When antiperovskite TlTi₃C is calculated with DFT-r2SCAN, the DOS at the Fermi level is 0.58 per eV per atom.
We ran DFT-r2SCAN on Ni₂TeSe (space group Cm) and found that its Drude plasma energy ħΩ_p is 3.19 eV, its RMS Fermi velocity is 3.63 ×10⁵ m/s, its product of resistivity and mean free path is 18.1 ×10⁻¹⁶ Ω m², its ωp,min is 1.82 eV, its maximum plasma frequency is 4.70 eV and its ρ0λ along the best axis is 8.72 ×10⁻¹⁶ Ω m².
When Pa₆C₅H (space group C2/m) is calculated with DFT-r2SCAN, the heat of formation is -0.5 eV per atom.
When Ru₅NbZr₂Si₂ (space group P4/mbm) is calculated with DFT-r2SCAN, the heat of formation is -0.7 eV per atom.
We ran DFT-r2SCAN on Mn₂VNb (space group P4/mmm) and found that its CIELAB lightness L* is 75, its a* is 2, its b* value is -2 and its C* is 3.
When RhFeCoSe₄ (space group P4₁22) is calculated with DFT-r2SCAN, the average iron spin moment with its induced spin polarisation included is 3.65 μB.
We ran r2SCAN+rVV10 shifted to the HSE06 gap on PaHCl₆ (space group P1̄) and found that its optical absorption edge at 1 μm⁻¹ (direct transitions only) is 4.29 eV, its theoretical absorption onset relative to the band gap is 0.20 eV, its optical absorption edge at 10 μm⁻¹ (direct transitions only) is 4.40 eV, its coefficient of direct absorption for 589 nm light is 0.00 per μm and its ideal solar cell efficiency for a 0.5 μm thick absorber with direct absorption only is 0.0 %.
We ran r2SCAN+rVV10 on AlSiS₃ (space group P3̄1m) and found that its modulus of rigidity (G) is 23.1 GPa, its tensile modulus is 58.5 GPa, its transverse contraction ratio is 0.26, its mass density is 2.56 g cm⁻³, its bulk modulus B is 27.6 GPa and its universal anisotropy is 15.
We ran DFT-r2SCAN on Al₂PdIrTi₂ (space group P6̄m2) and found that its total magnetic moment per atom is 0.0 Bohr magnetons per atom.
When Rh₂NiYB (space group P4/mmm) is calculated with DFT-r2SCAN, the interband contribution to ε2 at 3 eV is 12 and the interband contribution to ε2 at 5 eV is 8.2.
When V₂CuSrO₇ (space group Pnma) is calculated with r2SCAN+U, the ΔE_hull is 8 meV per atom and the mass density is 4.14 g cm⁻³.
We ran DFT-r2SCAN on AuPtTi₆ (space group Pm3̄) and found that its bulk modulus B is 153 GPa.